{"compound": "ordered AlP0.8Sb0.2", "space_group": "#8", "method": "r2SCAN+SOC", "hole effective mass (harmonic mean over directions) [m_e]": 0.357}
{"compound": "KRbAl2As2O", "space_group": "P-1", "method": "PBEsol", "remark": "doubtful", "hole effective mass (harmonic mean over directions) [m_e]": 0.429}
{"compound": "MgLi2SiSe4", "space_group": "#121", "method": "PBEsol", "hole effective mass (harmonic mean over directions) [m_e]": 1.204, "shear modulus (VRH average) [GPa]": 14.47, "Hill-averaged Young's modulus [GPa]": 38.50, "elastic stiffness constant C11 [GPa]": 55.35, "elastic stiffness constant C12 [GPa]": 37.35, "elastic stiffness constant C13 [GPa]": 29.29}
{"compound": "YFeF6", "space_group": "C2/m", "method": "LDA", "remark": "doubtful", "hole effective mass (harmonic mean over directions) [m_e]": 4.003}
{"compound": "InGaS2Se", "space_group": "#36", "method": "rVV10", "hole effective mass (harmonic mean over directions) [m_e]": 0.736, "shear modulus (VRH average) [GPa]": 18.77, "Hill-averaged Young's modulus [GPa]": 48.36, "polycrystalline Poisson's ratio ν (Hill average)": 0.288}
{"compound": "ordered W0.5Mo0.5STe", "space_group": "#6", "method": "GLLB-SC", "hole effective mass (harmonic mean over directions) [m_e]": 1.250}
{"compound": "MgSnZn2O4", "space_group": "#8", "method": "r2SCAN", "remark": "doubtful", "hole effective mass (harmonic mean over directions) [m_e]": 2.267}
{"compound": "NaHg2GaO4", "space_group": "I-42m", "method": "r2SCAN", "hole effective mass (harmonic mean over directions) [m_e]": 0.327}
{"compound": "La2SeSO2", "space_group": "Cmc21", "method": "vdW-DF2", "remark": "doubtful", "hole effective mass (harmonic mean over directions) [m_e]": 0.636}
{"compound": "AgMnBr3", "space_group": "#12", "method": "PBEsol", "hole effective mass (harmonic mean over directions) [m_e]": 1.109, "shear modulus (VRH average) [GPa]": 8.33, "Hill-averaged Young's modulus [GPa]": 22.43, "maximum spin magnetic moment on a single atom [Bohr magnetons]": 4.472, "polycrystalline Poisson's ratio ν (Hill average)": 0.347, "polycrystalline P-wave velocity [km s⁻¹]": 2.624}
{"compound": "K2PdS2", "space_group": "#36", "method": "r2SCAN", "remark": "doubtful", "hole effective mass (harmonic mean over directions) [m_e]": 1.576}
{"compound": "Sr2FeNbO6", "space_group": "P21/c", "method": "HISS", "remark": "not the ground state; doubtful", "hole effective mass (harmonic mean over directions) [m_e]": 0.710}
{"compound": "MgCd3S2Se2", "space_group": "R3m", "method": "r2SCAN", "hole effective mass (harmonic mean over directions) [m_e]": 0.384}
{"compound": "Ti3Br5Cl", "space_group": "#8", "method": "rev-vdW-DF2", "remark": "doubtful: it relaxed to a cell whose proportions differ from the given one's by over 8%", "hole effective mass (harmonic mean over directions) [m_e]": 0.928, "energy of mixing ΔE_mix (reference states: TiCl2 and TiBr2, both in space group R3m) [meV atom⁻¹]": 4.196}
{"compound": "AgCd2BSe4", "space_group": "#82", "method": "TASK", "hole effective mass (harmonic mean over directions) [m_e]": 0.335}
{"compound": "Rb2SnZn2Te4", "space_group": "#12", "method": "PBEsol", "hole effective mass (harmonic mean over directions) [m_e]": 0.553, "shear modulus (VRH average) [GPa]": 13.32, "Hill-averaged Young's modulus [GPa]": 33.53, "polycrystalline Poisson's ratio ν (Hill average)": 0.259, "polycrystalline P-wave velocity [km s⁻¹]": 2.806}
{"compound": "Rb3RhCl5F", "space_group": "#8", "method": "HLE17", "remark": "doubtful", "hole effective mass (harmonic mean over directions) [m_e]": 8.148}
{"compound": "Rb3Cd2Cl7", "space_group": "#139", "method": "HISS+SOC", "remark": "doubtful", "hole effective mass (harmonic mean over directions) [m_e]": 3.071}
{"compound": "La2GeI2", "space_group": "#166", "system": "two-dimensional structure, layer count 1", "method": "r2SCAN+D3(BJ)-ATM", "remark": "doubtful", "hole effective mass (harmonic mean over directions) [m_e]": 0.436}
{"compound": "Cs4RhO4", "space_group": "#87", "method": "SCAN+rVV10", "remark": "not the ground state", "hole effective mass (harmonic mean over directions) [m_e]": 4.079, "maximum spin magnetic moment on a single atom [Bohr magnetons]": 1.635}
{"compound": "ScOI", "space_group": "#12", "method": "LDA", "hole effective mass (harmonic mean over directions) [m_e]": 0.709}
{"compound": "Tl2Cu2HfSe4", "space_group": "#12", "method": "r2SCAN+rVV10+SOC", "remark": "doubtful", "hole effective mass (harmonic mean over directions) [m_e]": 0.751}
{"compound": "W3Mo2S7Se3", "space_group": "Cm", "system": "sheet, 2 layers", "method": "r2SCAN+D3(BJ)", "hole effective mass (harmonic mean over directions) [m_e]": 1.130}
{"compound": "Ba2MgF6", "space_group": "#139", "method": "optPBE-vdW", "remark": "doubtful", "hole effective mass (harmonic mean over directions) [m_e]": 2.557}